First-principles data

Within DFT-PBEsol, ZrCuGe (I4/mmm) is found to have a formation energy of -0.67 eV/atom.